Task: estimate the r2SCAN+rVV10//rev-vdW-DF2 result for the reaction CHCC* → CHC* + C* on Mo(111) (remark: not checked against measurements).
Answer: surface reaction energy ΔE, each adsorbate in its own cell -0.22 eV

Q: What does optB88-vdW//rev-vdW-DF2 give for the reaction Ru(acac)2(CO)2* + O* → Ru(CH3C(O)CHC(CH2)O)(acac)(CO)2* + OH* on Ru(10-15) (acac: acetylacetonate) (remark: this method puts whole depositions too far uphill)?
A: The surface reaction energy ΔE, each adsorbate in its own cell is -1.55 eV.